DFT results

With r2SCAN+rVV10, we obtain for double perovskite NaBa2IO6 a volume per atom of 14.3 A^3/atom.

With r2SCAN, of the electrons alone, at long wavelengths, we obtain for Sr3CaHfO6 in R-3c, rhombohedral an index of refraction (n) of 1.914 and a Δn of 0.053.